DFT results

formula	theory	Ir-O distance in the transition state (breaking bond) [Å]	magnitude of the transition state's imaginary frequency (rigid slab) [cm-1]	net Bader charge on the adsorbate in the transition state [e]	zero-point correction to the forward barrier [eV]
the reaction IrO(CH2CHCH2)* → Ir(CH2CHCH2)* + O* on Ir(100)	rev-vdW-DF2	2.29	244	-0.55	0.00